Simulation summary

thermal ALD of Ir on Ir(111) from Ir(MeCp)(chd), then H2O2 (doses: 10 Pa for 2 s then 100 Pa for 10 s, with 5 s purges, chd: 1,3-cyclohexadiene) was studied in a mean-field microkinetic model on optB88-vdW//rev-vdW-DF2 (worse than guessing on published processes) (remark: this model missed its lab check; the model has no sink for the precursor's carbon, so any that stays limits growth), where its lowest deposition temperature within the ALD window, scanned from 50 to 400 °C equals 225 °C.
The P–O complex (P<sub>C</sub>–O<sub>i</sub>) in 4H-SiC (4H polytype, charge 0, spin 1/2, on the quasi-cubic site of C, about C1 symmetry, nucleus: Si with 1 O at 1.62 Å and 3 C at 1.85 to 1.89 Å, with the most spin) was studied in PBEsol on HSE06 geometries (remark: this charge is never the stable one; probably depends on the cell's size; sensitive to the k-mesh; the isotropic part lacks core polarization), where its Fermi-contact hyperfine coupling a for silicon-29 equals -87.8 MHz and its anisotropic HF interaction constant b for ²⁹Si (defined by A∥ = a + 2b) equals -11.6 MHz.
Within PBE0-D3(BJ)//ωB97X-D3(BJ), the gas-phase silylation RuCl4 + SiHCl3 → Ru(SiCl3)Cl3 + HCl (remark: not checked against measurements; a ground state's spin is unsure) is found to have a heat of reaction ΔH at 298 K of -52.5 kJ mol⁻¹.
The band of the C-H stretch of CH bonded to two C and Hf (5 modes per cell) at the reacting site before the step O-H* + (O)2Hf(C5H5)(NMe2)* → (O)3Hf(C5H5)* + HNMe2 (earlier: HfCp(NMe2)3 binds at O-H and loses NMe2 as HNMe2, then the grafted group loses NMe2 as HNMe2 to another O-H) on a-SiO<sub>2</sub> (4.1 OH/nm²) (1.5 nm² surface cell) was studied in DFT-PBEsol (remark: not checked against measurements; one small patch, and a learned potential made the glass; rough, from few k-points), where its total in-plane IR intensity per cell (both components added) equals 22 km/mol.